Crystal, Symmetry, System, experimental value, Method, Remark, Enthalpy of formation [eV per atom]
AlBN2, Pmma, -, -, rev-vdW-DF2, -, -0.92
ordered Mg0.25Zn0.75Te, "Pm, No. 6", -, -, PBEsol, -, -0.49
Ti2CN, "Cm, No. 8", -, -, PBEsol, -, -1.47
ordered Sc0.25In0.5Al0.25N, "Cm, No. 8", -, -, SevenNet-l3i5 (machine-learned potential), -, -0.69
layered hexagonal scandium(III) nitride, -, initial structure: wurtzite, ScN (Fm-3m): formation enthalpy = -285 kJ/mol (298 K), PET-OMat-S+D3(BJ) (machine-learned potential), -, -1.98
ZrSi3O8, "P2/m, No. 10", -, -, SevenNet-l3i5 (machine-learned potential), -, -2.64
NiCoFe2, "P4/mmm, No. 123", -, -, PET-OMat-S (machine-learned potential), -, 0.01
MoTi, "R-3m, No. 166", -, -, optB88-vdW, -, 0.14
ordered W0.5Mo0.5O3, "Cmmm, No. 65", -, -, r2SCAN, doubtful: it includes the strain energy of another functional's geometry, -2.11
ordered PbTi0.5Zr0.5O3, "Amm2, No. 38", -, -, optB86b-vdW, doubtful: it includes the strain energy of another functional's geometry, -2.64
ordered Zr0.2Ti0.4Hf0.4N, "R3m, No. 160", -, -, LAK, doubtful: it includes the strain energy of another functional's geometry, -1.78
VW2MoS8, P3m1, -, -, TPSS, doubtful: it includes the strain energy of another functional's geometry, -0.82
Zn3Ag3Si2, "Pmm2, No. 25", -, -, PBE, -, 0.18
β-LiAsSe2, -, -, -, r2SCAN, -, -0.65
AgNbO3 (silver metaniobate), "Cmcm, No. 63", -, -, PBE, doubtful: it includes the strain energy of another functional's geometry, -1.83
Co3Pd3FeMn, "P2/m, No. 10", -, -, MACE-MPA-0 (machine-learned potential), -, 0.00